DFT results

Q: What does r2SCAN meta-GGA give for Co7Ni9 (Pm-3m)?
A: The volume is 10.9 Å³ per atom.